Computed values

Q: What does PBE give for Pb substituting for Bi in rhombohedral Bi [R-3m] (12.5% Pb)?
A: The cell length a is 4.507 angstrom, the unit-cell edge length c is 12.11 angstrom, the average distance from the dopant site to its 3 nearest neighbors is 3.273 angstrom and the lattice volume change on a per-atom basis is -2.885 %.

Task: estimate the r2SCAN+SOC result for a mercury-on-aluminum substitution (Hg_Al) (next to 8 Al, 1 Nb, 1 Ti and 2 W) in orthorhombic TiNbW2Al12 [Fmmm] (substituted fraction x = 1/24) (remark: doubtful: it includes the strain energy of another functional's geometry).
Answer: substitution energy 0.86 eV

Task: estimate the revPBE result for orthorhombic Ti2Ni2GeSi [Pmn2_1].
Answer: theoretical VBM–CBM gap 0.00 eV

Task: estimate the PBEsol result for monoclinic Mg5ZnS2Se3Te [Pm].
Answer: orientationally averaged effective hole mass (harmonic average) 0.501 m0 and enthalpy of mixing ΔH_mix from the Pm end members Zn6S2Se3Te and Mg6S2Se3Te 14.86 meV atom⁻¹

Q: What does MACE-MPA-0 (machine-learned potential) give for a neutral tin vacancy (V_Sn) (site 1 of 3) in monoclinic SnSiGe2 [Pm] (relative to the pure elements, supercell of 24 atoms)?
A: The defect formation enthalpy ΔHf is 1.36 eV.

Q: What does PBE give for tetragonal RhCoAl2 [P4/mmm]?
A: The density of states N(E) averaged over approximately EF ± 0.4 eV is 0.354 states/eV per atom, the spin polarization P close to the Fermi level is 18.82 % and the maximum site-projected spin moment is 0.329 μB.

Task: estimate the LDA result for As substituting for Ge (next to 3 Ge and 1 Si) in Ge3Si [P2/m] (1 in 24) (remark: doubtful: it includes the strain energy of another functional's geometry).
Answer: substitution energy 0.48 eV

Task: estimate the PBEsol result for TaNbTiVSe8 [P-1].
Answer: crystallographic density Dx 6.786 g/cc, average distance from each atom to its closest neighbor 2.505 angstrom, cell length a 6.401 angstrom, lattice parameter b 6.572 angstrom, unit-cell edge length c 6.574 angstrom and average distance between Nb and its 6 nearest neighbours 2.559 angstrom